At the PBEsol ΔSCF on r2SCAN+rVV10 geometries level, a C atom (bonded to H, 2 C and Zn; one of 2 alike) of gaseous diisopropylzinc (Zn(iPr)2) (one molecule in free space) (remark: its lab check passed, but lacked some of these elements) shows a core-level C 1s binding energy (from the vacuum level, calibrated to one measured line) of 289.62 eV and a core-level C 1s binding-energy shift (relative to C bonded to 4 H in gaseous CH4) of -1.22 eV.

According to PBEsol ΔSCF on r2SCAN+rVV10 geometries, a C atom (bonded to 3 H and Bi; one of 3 alike) of gaseous trimethylbismuth (BiMe3) (one molecule in free space) (remark: its lab check passed, but lacked some of these elements) has a core-level C 1s binding energy (from the vacuum level, calibrated to one measured line) of 289.60 eV and a core-level C 1s binding-energy shift (relative to C bonded to 4 H in gaseous CH4) of -1.24 eV.

According to RPBE ΔSCF on r2SCAN+rVV10 geometries, a C atom (bonded to H, 2 C and Ir; C-C 1.42 to 1.43 Å, C-Ir 2.27 Å; one of 2 alike) of gaseous (1,3-cyclohexadiene)(methylcyclopentadienyl)iridium (Ir(MeCp)(chd)) (one molecule in free space) (remark: its lab check passed, but lacked some of these elements) has a core-level C 1s binding energy (from the vacuum level, calibrated to one measured line) of 289.98 eV and a core-level C 1s binding-energy shift (relative to C bonded to 4 H in gaseous CH4) of -0.86 eV.

At the PBEsol ΔSCF on r2SCAN+rVV10 geometries level, a C atom (in C4H10Ga; bonded to 3 H and C; one of 2 alike) of reacted GaEt3 (split into C4H10Ga (on Co and Si) and C2H5 (on Si)) on bare CoSi2(111), ending in a Si-Co-Si trilayer (coverage 0.91 per nm²) (remark: its lab check passed, but had no case like this; other products may be lower) shows a core-level C 1s binding energy (from the Fermi level, calibrated to one measured line) of 284.05 eV.